Calculated properties

Crystal, Case, Method, Transition-state volume per cation [Å3], Calculated electronic band gap (at the transition state) [eV]
polar Pca2₁ phase of Hf0.5Zr0.5O2 with 6.25 cat.% Ge, "(111)-oriented film at -1% epitaxial strain, biaxial, one Hf15Zr15Ge2O64 special quasirandom structure, uniform switching through the Pbcm phase, oxygen ions passing through the cation planes", r²SCAN+rVV10, 32.32, 4.2